Simulation summary

formula; symmetry; method; shortest Zr–neighbor distance in the first coordination shell [Å]; longest Zr bond length in the first coordination shell [Å]
Zr4HfTaMo2C8; C2/m; DFT (r2SCAN); 2.300; 2.337
monoclinic ZrTa3C4; #12; DFT (r2SCAN); 2.304; 2.308
monoclinic HfZr3S3Se5; #8; r²SCAN+D3(BJ); 2.556; 2.695
monoclinic Zr3TiSe2Te6; #10; r²SCAN+D3(BJ); 2.676; 2.917
monoclinic ZrNbCu2Sn4; #8; DFT (r2SCAN); 2.979; 3.192
monoclinic Zr4Ti4CuAg3; #8; DFT (r2SCAN); 2.941; 3.148
monoclinic Ba2PbZr3O9; #5; DFT (r2SCAN); 2.047; 2.169
monoclinic zirconium triselenide; #11; HSE06+D3; 2.723; 2.870
monoclinic Zr4AsSe5; #12; DFT (r2SCAN); 2.655; 2.764